Calculated properties

* W_S + V_S (same atomic plane) in a free-standing 2H-WS2 ML: HSE06 hybrid DFT (remark: not checked against measurements) formation energy of the uncharged defect relative to body-centred cubic tungsten and alpha-sulfur 9.13 eV, formation energy of the neutral defect under W-rich conditions 6.39 eV, formation energy of the neutral defect under S-rich conditions 11.88 eV
* tungsten atom replacing sulfur in a free-standing 2H-MoS2 monolayer: rev-vdW-DF2 (remark: not checked against measurements) formation energy of the uncharged defect relative to body-centred cubic tungsten and alpha-sulfur 6.44 eV
* Cr atom at an interstitial site inside a suspended 2H-MoTe2 monolayer: rev-vdW-DF2 (remark: its spin or shape changed in this method; not checked against measurements) E^f[D^0] with bcc Cr as the Cr reservoir 1.58 eV
* Cl adatom on free-standing monolayer 2H-WSe2: rev-vdW-DF2 (remark: its spin or shape changed in this method; not checked against measurements) formation enthalpy of the neutral defect with respect to Cl2(g) 0.27 eV
* Zn replacing B next to a vacant N site in a free-standing h-BN monolayer: r2SCAN+rVV10 (remark: not checked against measurements) formation energy when neutral (from hcp Zn, α-B and N2 gas) 8.08 eV
* CO on Se's site in free-standing monolayer 2H-MoSe2: rev-vdW-DF2 (remark: not checked against measurements) formation energy when neutral (from graphite, O2 gas and solid Se) 0.74 eV
* Ni_Se defect in a free-standing InSe monolayer: rev-vdW-DF2 (remark: the same atoms are lower as another defect; not checked against measurements) formation energy when neutral (from fcc Ni and solid Se) 3.14 eV